DFT results

| compound | space group | theory | stiffness matrix element C11 [GPa] | stiffness matrix element C12 [GPa] | stiffness matrix element C13 [GPa] | stiffness matrix element C33 [GPa] | stiffness matrix element C44 [GPa] | stiffness matrix element C14 [GPa] |
|---|---|---|---|---|---|---|---|---|
| rhombohedral Sb2Te2S | R-3m | r2SCAN+rVV10 | 86.4 | 21.3 | 16.9 | 33.0 | 15.0 | -7.6 |